Computed values

| Crystal | Space group | System | Functional | Remark | Result |
|---|---|---|---|---|---|
| magnesium lanthanum germanide Mg₃La₄Ge | P4/mmm | (110) face, 5.6 Å thick film | GGA-PBEsol | - | mean density of states in a window of roughly ±0.2 eV centred on EF 1.210 states/eV per atom |
| Au-Ag compound Au₃Ag | P6₃/mmc | (0001) face, 9.6 Å thick film | GGA-PBEsol | doubtful | mean density of states in a window of roughly ±0.2 eV centred on EF 0.343 states/eV per atom |
| zirconium gold boride Zr₂AuB₂ | Cmmm | (110) face, 12.2 Å thick film | optB88-vdW | - | mean density of states in a window of roughly ±0.2 eV centred on EF 0.501 states/eV per atom |
| V4Cr5 | I4/mmm | - | GGA-PBEsol | - | mean density of states in a window of roughly ±0.2 eV centred on EF 0.721 states/eV per atom; Hill-averaged shear modulus GH 82.10 GPa; polycrystalline Young's modulus (Hill) 221.3 GPa; elastic stiffness c11 429.2 GPa; elastic stiffness c12 154.0 GPa; elastic stiffness c13 141.3 GPa |